First-principles data

When [Co(C$_{2}$H$_{4}$NO$_{2}$)$_{2}$(H$_{2}$O)$_{2}$]+ in water (octahedral, singlet, ligand bound by 2 amine N and 2 carboxyl O; ligand, in any protonation state: glycinate) is calculated with B3LYP-D4/C-PCM with no outer waters, the distance from the Co center to the coordinated carboxyl oxygen is 1.872 Å, the bond length d(Co–N) to the amine donor is 1.950 Å and the d(Co–OH2) is 1.966 Å.